Computed values

DFT-LDA gives MgGa5 [C2/m] (remark: doubtful: it includes the strain energy of another functional's geometry) a formation energy from the elements of -0.05 eV per atom. rVV10 predicts that Nb2MoS5Se [Cm] has a formation energy from the elements of -1.03 eV per atom. r2SCAN meta-GGA predicts that YbAu3 intermetallic [Pmmn] (remark: doubtful) has a formation energy from the elements of -0.68 eV per atom. PBEsol+D3(BJ) gives SnBiSe3 [R-3] a formation energy from the elements of -0.29 eV per atom.